DFT results

ordered Ga0.5Al0.5As0.5P0.25Sb0.25 [P2]; optPBE-vdW; cell volume per atom 24.7 A^3/atom